First-principles data

formula  symmetry  system  theory  result
NdTlMo2O8  P4/nnc, tetragonal  -  MS-PBEl  maximum local spin moment 2.658 Bohr magnetons
Mg2Pt6B  P4/mmm, tetragonal  neutral Pt self-interstitial, 36-atom cell  r2SCAN+SOC  electronic density of states near the Fermi level (within about 0.4 eV) 0.453 states/eV per atom
Tl2ZrSe3  P21/m  -  DFT-PBEsol  elastic Debye temperature θD 173.9 K
WCo4NiSi9  R3m, rhombohedral  -  DFT-HSE06  electronic density of states near the Fermi level (within about 0.4 eV) 0.226 states/eV per atom